[HSE06] Hf₁₁N₁₂ (P-1): calculated energy gap = 0.00 eV
[HSE06] Nb₂NdCsO₇ (P4/mmm) (remark: 4f levels left out): calculated energy gap = 2.91 eV; vs observed: Nb2NdCsO7 (phase not stated): band gap 3.64 eV (powder)
[HSE06] TmTb₃K₄Se₈ (R-3m) (remark: 4f levels left out): calculated energy gap = 2.68 eV
[HSE06] Cs2Pb2Ti2O7 (P-3m1): calculated energy gap = 4.42 eV